Simulation summary

Crystal	Symmetry	Case	Theory	Remark	Result
pristine Co(0001)	-	MoCl5 adsorbed on a full inhibitor layer of (dimethylamino)trimethylsilane (bound by SiMe3(NMe2) → SiC5H14N* + ½ H2; 2.0 per nm²), 1.47 nm² surface unit cell	transition-state theory on r²SCAN+rVV10	not checked against measurements; the inhibitors move aside, over an unknown barrier; with estimated vibrations	Arrhenius activation energy for molecular desorption (400 °C) 4.51 eV; log10(ν_des / s⁻¹) for desorption of the intact molecule at 400 °C 17.9; log10 of the first-order rate constant for molecular desorption in s⁻¹ at 250 °C -25.6; log10 of the first-order rate constant for molecular desorption in s⁻¹ at 400 °C -15.9; log10 of the first-order rate constant for molecular desorption in s⁻¹ at 550 °C -9.7
yttrium tetraboride	P4/mbm	r2SCAN-relaxed structure	DFT (r2SCAN)	-	Fermi velocity averaged over the Fermi surface 7.03 ×10⁵ m/s
reduced-density amorphous InGaZnO4 (ρ = 5.53 g cm⁻³)	-	Ga atom (bonded to 4 O; 3.65 Å from the defect) at an O vacancy (charge 0; the missing O was bonded to 3 In and 1 Zn; nearest metals In at 1.7 Å, Zn at 2.0 Å, In at 2.5 Å, In at 2.9 Å and In at 2.9 Å)	LAK on r²SCAN geometries	such values missed their lab check; a learned potential made the glass	⁷¹Ga quadrupolar coupling constant C_Q 13.5 MHz
Ga single atom on pristine 1T-phase ZrS2 monolayer, free-standing	-	-	RPBE on r²SCAN+rVV10 geometries	not checked against measurements; may not be converged	energy barrier for passing through the monolayer from the landing site 4.13 eV
moly disilicide	I4/mmm	Ge_i migration	DFT (r2SCAN)	-	transition-state germanium magnetic moment 0.0 Bohr magnetons; relaxation volume at the saddle point 23.2 Å3; d_min(Ge-Si) at the TS 2.25 angstrom; d_min(Ge-Mo) at the TS 2.47 angstrom
aluminium arsenide	-	Sb_Al defect, +2 charge state, 1 × 10²⁰ defects per cm³, excluding phonon scattering by free carriers	PBEsol (partly with r²SCAN force constants) + T-matrix and Boltzmann transport	the same calculation in r2SCAN missed its lab check on dopants that give free carriers; the defect's scattering is probably a little low; from a small supercell, whose images affect the defect strongly	average phonon-defect scattering rate at 0.5 THz 0.040 ns⁻¹; average phonon-defect scattering rate at 1 THz 1.0 ns⁻¹; average phonon-defect scattering rate at 1.5 THz 11 ns⁻¹; average phonon-defect scattering rate at 2 THz 88 ns⁻¹; average phonon-defect scattering rate at 3 THz 63 ns⁻¹; average phonon-defect scattering rate at 4 THz 39 ns⁻¹
atomic F adsorbed on bare C54-TiSi2(001)	-	coverage of 0.64 nm⁻²	RPA@PBEsol//r²SCAN+rVV10	not checked against measurements; the thin slab distorts; the surface is metastable, as it has a lower form	ΔE_ads (negative means binding) -4.95 eV
substitutional fluorine impurity (F_O) in amorphous In-Ga-Zn-O of composition In:Ga:Zn = 3:1:1	-	oxygen position formerly bound to four indium atoms at 2.10, 2.18, 2.23 and 2.40 Å, Fermi level at the bottom of the conduction band, relative to half a molecule each of F2 and O2	DD-PBE0	a learned potential made the glass; not checked against measurements; one site in one model	formation energy in charge state +1 -0.57 eV; formation energy in charge state -1 1.27 eV